{"formula": "ZrBa6Te3Se5", "sg": "Fmm2, No. 42", "xc": "GGA-PBEsol", "remark": "without LO-TO splitting", "highest Γ-point phonon frequency [cm⁻¹]": 172}
{"formula": "AlRaO6I", "sg": "P312, No. 149", "xc": "LDA", "harmonic mean of the directional hole effective masses [m0]": 1.952, "isotropic shear modulus μ (Hill approximation) [GPa]": 48.66, "Young's modulus E in the Hill approximation [GPa]": 126.6, "stiffness matrix element C11 [GPa]": 211.5, "stiffness matrix element C12 [GPa]": 89.43}
{"formula": "potassium tellurite", "sg": "P321, No. 150", "xc": "HSE", "computed smallest valence-to-conduction band gap at the same k-point [eV]": 4.913}
{"formula": "InIr2Sc3", "sg": "P4/mmm, No. 123", "xc": "GGA-PBEsol", "stiffness matrix element C33 [GPa]": 99.21, "stiffness matrix element C44 [GPa]": 71.89, "ħω_p (directional average) [eV]": 3.860, "basal-plane Drude plasma energy ħω_p [eV]": 3.304, "c-axis Drude plasma frequency [eV]": 4.781, "directionally averaged resistivity–mean free path product [10⁻¹⁶ Ω m²]": 17.94}
{"formula": "CAS2", "sg": "P-3, No. 147", "xc": "HSE", "remark": "without LO-TO splitting", "highest Γ-point phonon frequency [cm⁻¹]": 1187}
{"formula": "GaRu2Sc3", "sg": "P4/mmm, No. 123", "xc": "GGA-PBEsol", "bulk resistivity × MFP, basal plane [10⁻¹⁶ Ω m²]": 9.181, "ρ_0λ along c [10⁻¹⁶ Ω m²]": 14.69, "ν_VRH": 0.290, "polycrystalline longitudinal sound velocity [km/s]": 5.525, "transverse sound velocity v_t of the polycrystalline aggregate [km/s]": 3.005, "Debye temperature from elastic wave velocities [K]": 390.4}
{"formula": "NaNbOCl4", "sg": "C2", "xc": "r2SCAN+D3(BJ)", "remark": "doubtful", "harmonic mean of the directional hole effective masses [m0]": 2.847}
{"formula": "Al3Rh", "sg": "Pm-3m, No. 221", "xc": "r²SCAN", "computed energy gap [eV]": 0.00}
{"formula": "ordered Mg0.5Cd0.5S", "sg": "I-42d, No. 122", "xc": "DD-RSH-CAM", "computed smallest valence-to-conduction band gap at the same k-point [eV]": 3.956}
{"formula": "NiPtS4", "sg": "C2/m, No. 12", "xc": "PBEsol+DMFT", "largest paramagnetic-state d-shell local moment at long times [μB]": 0.068, "instantaneous d-shell moment (maximum over sites) [μB]": 1.020, "m*/m_band": 1.088}
{"formula": "In4Sb3Bi", "sg": "P-43m, No. 215", "xc": "LDA+SOC", "lowest optical phonon frequency at Γ (imaginary shown as negative) [cm⁻¹]": 30.55}
{"formula": "thortveitite (scandium disilicate)", "case": "(100) biaxial strain, ε = -3%", "xc": "r²SCAN", "longest center-to-vertex distance in the O coordination polyhedron [Å]": 1.618, "out-of-plane strain ε_⊥ for the (100) orientation [%]": 2.475}
{"formula": "strontium aluminum niobate", "sg": "I4/m, No. 87", "xc": "r²SCAN", "remark": "doubtful", "Debye temperature from elastic wave velocities [K]": 667.7}
{"formula": "Y2RuNi3", "sg": "R-3m", "xc": "HSE", "lowest optical phonon frequency at Γ (imaginary shown as negative) [cm⁻¹]": 102.6}
{"formula": "krypton", "sg": "P63/mmc, No. 194", "case": "at a pressure of 3 GPa", "xc": "r2SCAN+D3(BJ)", "atomic volume [Å³ per atom]": 33.8}
{"formula": "K4FrBr5", "sg": "Immm, No. 71", "case": "+3.6% [010] uniaxial strain, lateral dimensions fixed", "xc": "PET-MAD-S 1.6+D3(BJ) (machine-learned potential)", "E(ε) − E(0) [meV/atom]": 5.014, "uniaxial stress σ (positive in tension) [GPa]": 1.043}
{"formula": "InPS3Se", "sg": "P1", "case": "+3% uniaxial strain along [001], other dimensions held", "xc": "HISS", "computed smallest valence-to-conduction band gap at the same k-point [eV]": 3.764}
{"formula": "ScAgFr2Br2Cl4", "sg": "I4/mmm, No. 139", "xc": "HSE", "computed energy gap [eV]": 4.41}
{"formula": "ZnMgLi2Sb2", "sg": "P-4m2, No. 115", "xc": "BEEF-vdW", "ΔH_f [eV/atom]": -0.44}
{"formula": "PdBaO3", "sg": "P6322, No. 182", "xc": "SevenNet-0 (machine-learned potential)", "stiffness matrix element C44 [GPa]": 31.10, "ν_VRH": 0.349, "polycrystalline longitudinal sound velocity [km/s]": 4.598, "transverse sound velocity v_t of the polycrystalline aggregate [km/s]": 2.216, "Debye temperature from elastic wave velocities [K]": 283.3}
{"formula": "CuCd2GaS4", "sg": "I-4", "xc": "GGA-PBEsol", "lowest optical phonon frequency at Γ (imaginary shown as negative) [cm⁻¹]": 60.39}
{"formula": "GaAlAg2SSe3", "sg": "P1, No. 1", "xc": "r²SCAN", "density [g cm⁻³]": 5.074, "avg. NN distance r_NN [Å]": 2.388, "lattice constant a [Å]": 5.884, "b [Å]": 6.000, "lattice parameter c [Å]": 6.820, "average Al-site bond length (4 nearest neighbors) [Å]": 2.365}
{"formula": "orthorhombic CuSrO2", "case": "under biaxial strain of -3% in the (010) plane, other dimensions fixed", "xc": "PET-OMAD-S (machine-learned potential)", "lowest optical phonon frequency at Γ (imaginary shown as negative) [cm⁻¹]": 77.77}
{"formula": "CSi5", "sg": "Imm2", "xc": "PET-OMAD-S (machine-learned potential)", "Debye temperature from elastic wave velocities [K]": 665.9}
{"formula": "GaIrSrBa", "sg": "R3m, No. 160", "xc": "PET-MAD-S 1.6 (machine-learned potential)", "remark": "without LO-TO splitting", "highest Γ-point phonon frequency [cm⁻¹]": 200}
{"formula": "NiCoTe2O2", "sg": "P4mm, No. 99", "case": "(001) biaxial strain, ε = -1.2%", "xc": "r²SCAN", "net spin moment [μB/atom]": 0.50}
{"formula": "SrZrN2", "sg": "R-3m", "case": "+2.4% biaxial strain in the (0001) plane", "xc": "GGA-PBEsol", "atomic volume [Å³ per atom]": 14.8}
{"formula": "CsSr2NaCl6", "sg": "R3, No. 146", "xc": "r²SCAN", "atomic volume [Å³ per atom]": 33.1}
{"formula": "Al4InSbAs4", "sg": "R3m, No. 160", "case": "(11-20) biaxial strain, ε = +1%", "xc": "HSE", "atomic volume [Å³ per atom]": 25.6}
{"formula": "Al2AuAgO4", "sg": "P-6m2, No. 187", "xc": "TASK", "electron effective mass [m0]": 0.61}
{"formula": "Hf2RuPd", "sg": "P4/mmm", "xc": "GGA-PBEsol", "directionally averaged resistivity–mean free path product [10⁻¹⁶ Ω m²]": 9.136, "bulk resistivity × MFP, basal plane [10⁻¹⁶ Ω m²]": 10.73, "ρ_0λ along c [10⁻¹⁶ Ω m²]": 7.042, "ν_VRH": 0.361, "polycrystalline longitudinal sound velocity [km/s]": 4.377, "transverse sound velocity v_t of the polycrystalline aggregate [km/s]": 2.043}
{"formula": "Zr2SSeTe2", "sg": "P3m1, No. 156", "case": "at a pressure of 0.5 GPa", "xc": "HSE06+D3(BJ)", "remark": "without LO-TO splitting", "highest Γ-point phonon frequency [cm⁻¹]": 309}